- francium copper nickel fluoride FrCuNiF6 [No. 74]: r²SCAN+U V_zz at the Fr nucleus -0.47 ×10²¹ V/m², quadrupole asymmetry parameter for francium 0.19, V_zz at the Cu nucleus 4.98 ×10²¹ V/m², quadrupole asymmetry parameter for copper 0.04, magnitude of e²qQ/h at the Cu site 26.5 MHz, highest-frequency Cu NQR line 13.2 MHz
- CoRuRh4 [Pmmm]: r2SCAN net magnetization 0.00 μ_B/atom
- C14H18Br2N2S2 [No. 2]: r²SCAN+rVV10 shifted to the HSE06 gap refractive index in the long-wavelength limit 1.86, optical permittivity ε_opt 3.44, 589 nm refractive index 1.96, zero-frequency electronic birefringence Δn(0) 0.483, Δn at 589 nm 0.681, photon energy at which the direct absorption coefficient reaches 1 μm⁻¹ 3.09 eV
- rock-salt vanadium nitride [No. 225]: r2SCAN Weiss temperature -595 K
- La-Ni-Al compound La6Ni2Al [No. 71]: r2SCAN atomic volume 29.0 A^3/atom
- yttrium platinum silicide Y2PtSi2 [No. 12]: r2SCAN rigidity modulus 64.3 GPa, Young's modulus 162 GPa, Poisson's ratio (μ) 0.26, volumetric mass density 7.13 g/cm^3, hydrostatic bulk modulus 110 GPa, A^U 0.16
- Sc-Pd-Sn compound Sc2Pd4Sn3 [No. 164]: r2SCAN L* 74, a* value 5, yellowness (b*) 7, colour coordinate C* (CIELAB) 9
- Zr-Ni-Au-Al compound Zr2Ni3AuAl2 [No. 156]: r2SCAN wavelength of the dip in reflectivity 720 nm, R at the reflectance dip 37 %
- ordered Sr0.5Ca0.5Sn3 [No. 123]: r2SCAN tin 5s occupation number per atom 1.7, occupied Sn 5s band center relative to the Fermi level -6.88 eV, tin 5p occupation number per atom 2.7, occupied Sn 5p band center relative to the Fermi level -2.69 eV
- strontium yttrium manganese oxide Sr2YMnO5 [No. 36]: r²SCAN+U average spin moment m_s per Mn site including the moments it induces 4 μ_B
- CeFe3(BO3)4 [R32]: r²SCAN+U distance to the convex hull 11 meV atom⁻¹, volumetric mass density 4.40 g/cm^3
- copper chromium tantalum oxide CuCrTaO6 [No. 102]: r2SCAN Curie point temperature 395 K, magnetic transition temperature (MFA) 582 K, Weiss temperature -588 K, magnon bandwidth W 211 meV
- zinc tin selenide Zn2SnSe4 [No. 111]: r²SCAN+rVV10 distance to the convex hull 30 meV atom⁻¹, cohesive energy E_c 3.15 eV/atom, volumetric mass density 5.36 g/cm^3, SOC-corrected formation energy -0.631 eV/atom
- Ag3IrF6 [P21/c]: r²SCAN shifted to the HSE06 gap computed optical absorption onset relative to E_g 0.63 eV, photon energy at which the direct absorption coefficient reaches 10 μm⁻¹ 4.64 eV, direct optical absorption coefficient α at λ = 589 nm 0.063 per μm, theoretical maximum power conversion efficiency of a 0.5 μm thick solar cell from direct absorption 10.3 %
- Hf3Ti2In3 [P63/mcm]: r2SCAN V_zz at the Hf nucleus -8.78 ×10²¹ V/m², quadrupole asymmetry parameter for hafnium 0.74, magnitude of e²qQ/h at the Hf site 715 MHz, highest-frequency Hf NQR line 144 MHz, V_zz at the Ti nucleus -3.01 ×10²¹ V/m², quadrupole asymmetry parameter for titanium 0.02
- Hf-Fe-Cu compound Hf4Fe3Cu [No. 123]: r2SCAN L* 74, a* value -1, yellowness (b*) 1, colour coordinate C* (CIELAB) 2
- Au-Zn-Ga compound AuZn3Ga [No. 4]: r2SCAN N(E_F) with SOC 0.26 per eV per atom
- strontium manganese oxide Sr7Mn4O12 [No. 14]: r²SCAN with spin–orbit coupling magnetocrystalline anisotropy coefficient 0.21 MJ/m³, magnetocrystalline anisotropy energy 0.11 meV per magnetic atom
- Nb-Pt-Al compound NbPt9Al2 [No. 123]: r2SCAN magnitude of e²qQ/h at the Al site 0.377 MHz, highest-frequency Al NQR line 0.113 MHz
- sodium magnesium chloride Na2Mg3Cl8 [No. 166]: r²SCAN with spin–orbit coupling valence-band spin splitting Δ_v 0.00 meV, linear-in-k valence-band spin-splitting parameter 0.00 eV Å, spin splitting of the conduction band 0.00 meV, CB spin-splitting coefficient α 0.00 eV Å
- Mg2Se3O8 [C2/c]: r2SCAN V_zz at the Mg nucleus -0.39 ×10²¹ V/m², quadrupole asymmetry parameter for magnesium 0.92, magnitude of e²qQ/h at the Mg site 1.88 MHz, highest-frequency Mg NQR line 0.503 MHz
- Ra2HgO2I2 [No. 12]: r²SCAN+rVV10 shifted to the HSE06 gap refractive index in the long-wavelength limit 2.03, optical permittivity ε_opt 4.13, 589 nm refractive index 2.09, zero-frequency electronic birefringence Δn(0) 0.082, Δn at 589 nm 0.089, ν_d 25
- Cu2CdSiS4 [No. 121]: r2SCAN splitting of the top two valence bands 0.00 eV
- lanthanum manganese arsenide LaMnAs2 [No. 129]: r2SCAN shortest Mn–As distance 2.58 Å, closest As–As contact distance 2.87 Å, shortest La–As distance 3.12 Å
- NiAu3Zn6 [P21/m]: r2SCAN nickel 3d occupation number per atom 9.1, occupied Ni 3d band center relative to the Fermi level -1.56 eV, gold 5d occupation number per atom 9.8, occupied Au 5d band center relative to the Fermi level -5.26 eV, zinc 3d occupation number per atom 10, occupied Zn 3d band center relative to the Fermi level -7.83 eV
- C14H24CuN2O10S4 [P-1]: r²SCAN+rVV10 shortest H–O distance 0.97 Å, shortest H–C distance 1.08 Å, shortest N–C distance 1.34 Å, closest C–C contact distance 1.38 Å, shortest O–S distance 1.46 Å, shortest Cu–O distance 1.99 Å
- yttrium iridium germanide YIrGe [No. 62]: r2SCAN rigidity modulus 71.8 GPa, Young's modulus 185 GPa, Poisson's ratio (μ) 0.29, volumetric mass density 10.5 g/cm^3, hydrostatic bulk modulus 144 GPa, A^U 0.36
- CaNiP2O7 [No. 2]: r²SCAN+U C44 40.6 GPa, C55 22.3 GPa, C66 54.2 GPa, C14 6.2 GPa, C15 -3.6 GPa, C16 0.6 GPa
- GdCrOSe2 [No. 12]: r2SCAN net magnetization 0.00 μ_B/atom
- K3Ce2NpN6 [C2/m]: r2SCAN electron density-of-states effective mass 15 m0, effective conduction band density of states (300 K) 1.5e+21 cm^-3, energy separation between the two lowest conduction bands 0.39 eV, hole effective mass m_p* 2.2 m0, effective hole mass for density of states calculations 4.8 m0, 300 K effective density of valence-band states N_V 2.6e+20 cm^-3
- InTeAt [No. 14]: r²SCAN+rVV10 indium 5s occupation number per atom 1.1, centre of gravity of the occupied In 5s states with respect to the top of the valence band -5.44 eV, indium 5p occupation number per atom 1.7, tellurium 5s occupation number per atom 1.7, centre of gravity of the occupied Te 5s states with respect to the top of the valence band -10.56 eV, tellurium 5p occupation number per atom 4.2
- lithium orthotantalate [No. 139]: r2SCAN average QTAIM atomic volume of Li 2.8 Å^3, average QTAIM atomic volume of Ta 9.0 Å^3, average QTAIM atomic volume of O 13.5 Å^3